First-principles data

Within r²SCAN, the (110) surface of SrCu₂O₄ [I4₁/a, No. 88] (terminated by a half-occupied layer of Cu, with O beneath) is found to have a specific surface energy of 1.34 J/m^2.
The (101̄0) surface of Zr₄SiC₃ [P6₃/mmc, No. 194] (terminated by Si (out of Zr₂SiC₂), with 2 Zr (out of Zr₄C₂), 2 C (out of Zr₂SiC₂), Zr₂Si (out of Zr₂SiC₂), Zr₂C₂ (out of Zr₄C₂), Zr₂C₂ (out of Zr₂SiC₂) and Zr₂SiC₂ beneath) was studied in r²SCAN, where its specific surface energy equals 1.90 J/m^2.
Within r²SCAN, the (100) surface of defect spinel Zn₂Ti₃O₈ (Zn-terminated, with TiO₄ beneath) is found to have a specific surface energy of 1.03 J/m^2.
The (101) surface of D023 TiAl3 [I4/mmm] (ending in half a plane of Al over Al, Al and Ti) was studied in r²SCAN, where its specific surface energy equals 1.94 J/m^2.